Within LDA on r2SCAN+rVV10 geometries, a free-standing (011) film of 8 cation layers cut from polar orthorhombic (Pca21) HfO2 (polar axis c, with 1 × (O added as a peroxide) on each face per 37 Å² cell) (remark: not checked against measurements; it may have no barrier to the lower form; only metastable) is found to have a vacuum level offset ΔE_vac (positive polar face minus negative polar face) of -1.07 eV.

Interstitial F diffusion in hcp Co (path: the lowest for long-range travel) was studied in RPBE (remark: a rival form or path lies close; this method missed its lab check), where its migration volume ΔV_m = ∂E_m/∂P equals 0.0 Å³, its biaxial strain sensitivity of the activation energy for migration, (001) plane, tension positive equals 8 meV/%, its minimum strain derivative of the migration barrier over orientations, uniaxial stress along [100] (tensile strain positive) equals -34 meV/% and its maximum strain derivative of the migration barrier over orientations, uniaxial stress along [100] (tensile strain positive) equals 20 meV/%.

An In atom (bonded to 6 O; 4.00 Å from the defect) at an O vacancy holding one H (charge -1; as H on metal; the missing O was bonded to 2 Ga and 1 Zn; nearest metals Ga at 1.6 Å, Zn at 1.6 Å, Ga at 1.9 Å, Zn at 3.6 Å and Ga at 3.8 Å) in a-InGaZnO₄ was studied in r²SCAN (remark: not checked against measurements; a learned potential made the glass; metals trap two of the electrons, and in HSE06 such forms are almost never as stable as charge +1; includes a lasting rearrangement of the glass; without the cell's charged background, about 0.2 eV higher per unit of positive charge; with the core hole its sign may differ), where its initial-state indium 1s core-electron binding energy minus its mean value in the film without defects equals -0.15 eV and its initial-state contribution to the In 1s binding energy shift, referenced to the same atom with no defect present equals 0.01 eV.

Within B2GP-PLYP-D3(BJ)//ωB97X-D3(BJ), InH(OH₂)(g) dissociating to InH(g) and H₂O(g) (remark: not checked against measurements) is found to have a ΔE_diss(0 K) of 0.26 eV.

Within RPBE on rescaled rev-vdW-DF2 geometries, a single boron atom substituted into the molybdenum lattice 2.5 Å beneath the (111) face (remark: the same calculation in rev-vdW-DF2 missed its lab check on pure metals) is found to have an E_form(B_Mo) with respect to BH₃(g) − 3/2 H₂(g) and solid Mo of 0.22 eV and a segregation energy E_seg with respect to the same type of site at a depth of 5.2 Å (negative if this site is favoured) of -1.13 eV.

Within one-shot HSE06 on r2SCAN+rVV10 orbitals and geometries, a substrate-free TiO₂ film (tetragonal rutile, P42/mnm) with (001) orientation and 7 layers of cations (uncovered surfaces) (remark: this method missed its lab check; the k-mesh can miss a band edge) is found to have an ionisation energy from the bulk band edge (mean of both faces) of 6.40 eV.

Within rev-vdW-DF2, the band of the Si-H stretch of SiH bonded to three Si (2 modes per cell) at the reacting site before the step Si2H6(g) → SiH3* + SiH3* (at two bonded surface atoms (bare Ge and bare Ge)) on otherwise H-covered Si(110) (1.3 nm² cell) is found to have a mean bond distance of the stretching bonds of 1.509 angstrom.

AbA-BcB-CaC-AbA stacked 4-layer WSe₂ (stacking order: bottom → top, anions: uppercase) was studied in optB86b-vdW (remark: not checked against measurements), where its mean electrostatic potential at the atomic positions in layer 2 referenced to that in layer 1 (bottom layer counted first) equals -41.0 mV, its mean electrostatic potential at the atomic positions in layer 3 referenced to that in layer 2 (bottom layer counted first) equals -50.8 mV and its mean electrostatic potential at the atomic positions in layer 4 referenced to that in layer 3 (bottom layer counted first) equals -58.4 mV.